Simulation summary

InScO<sub>3</sub> [C2/m] by PBE => CBM effective mass 0.42 m₀
RbPF6 [R-3] by PBEsol => CBM effective mass 0.58 m₀